Calculated properties

Formula & Method & Remark & Result \\
\hline
cubic AlP (110) with a trigonal La2O2S (01-11) overlayer & r2SCAN+rVV10 & - & work of separation 0.828 J/m²; shortest distance across 1.74 Å; interface dipole -1.57 eV \\
hexagonal Ru (0001) with a hexagonal Pd2Ge (10-10) overlayer & r2SCAN+rVV10 & - & work of separation 3.52 J/m²; shortest distance across 2.46 Å; contact potential -0.444 eV \\
cubic LaN (100) with an orthorhombic CaTiO3 (010) overlayer & r2SCAN+rVV10 & - & work of separation 3.26 J/m²; shortest distance across 2.05 Å; interface dipole 2.34 eV \\
hexagonal MoSe2 (0001) with a rhombohedral B6P (0001) overlayer & r2SCAN+rVV10 & - & work of separation 0.820 J/m²; shortest distance across 2.19 Å; interface dipole 0.0550 eV \\
orthorhombic SrZrO3 (010) with a fcc Al (100) overlayer & r2SCAN+rVV10 & this method failed a lab check: work of separation & work of separation 1.31 J/m² \\
tetragonal AgIn5Se8 (001) with a Ruddlesden-Popper Ba2ZrS4 (001) overlayer & r2SCAN+rVV10 & - & work of separation 0.483 J/m²; shortest distance across 2.41 Å; interface dipole -0.799 eV \\
Fddd Ag2SeO4(001) on I4/mmm Ba2ZrO4(001) & r2SCAN+rVV10 & - & work of separation 0.659 J/m²; shortest distance across 2.11 Å; interface dipole 1.69 eV \\
Pm-3m RbAu(110) on P42/mnm GeO2(110) & r2SCAN+rVV10 & - & work of separation 0.638 J/m²; shortest distance across 2.69 Å; interface dipole -2.82 eV \\
L-Mg2NF (001) with a β-Mo2N (001) overlayer & r2SCAN+rVV10 & this method failed a lab check: work of separation & work of separation 2.24 J/m² \\
tetragonal ZrSiS (001) with a tetragonal ZrH2 (101) overlayer, lattice match 2 & r2SCAN+rVV10 & - & work of separation 1.18 J/m²; shortest distance across 2.42 Å; contact potential -1.19 eV \\
cubic CaO (100) with a fcc Ni (100) overlayer & r2SCAN+rVV10 & this method failed a lab check: work of separation & work of separation 1.44 J/m² \\
cubic Si (110) with a hexagonal AlN (11-20) overlayer & r2SCAN+rVV10 & - & work of separation 2.28 J/m²; shortest distance across 1.80 Å; interface dipole -1.39 eV \\
Pd (111)/Sr-terminated SrHfO3 (010) interface & r2SCAN+rVV10 & this method failed a lab check: a work of adhesion's change between two substrates & work of separation 1.16 J/m²; work of adhesion (at most twice the metal's surface energy) 1.16 J/m²; contact angle 113 degrees \\
trigonal MgBr2 (0001) with a triclinic Bi4O7 (100) overlayer, lattice match 2 & r2SCAN+rVV10 & - & work of separation 0.172 J/m²; shortest distance across 3.16 Å; interface dipole -0.102 eV \\
hexagonal WC (11-20) with a β-W (110) overlayer & r2SCAN+rVV10 & - & work of separation 5.70 J/m²; shortest distance across 2.00 Å; contact potential -0.702 eV \\
rhombohedral KHoS2 (0001) with a trigonal CaZn2P2 (0001) overlayer & r2SCAN+rVV10 & - & work of separation 0.321 J/m²; shortest distance across 3.29 Å; interface dipole 1.60 eV \\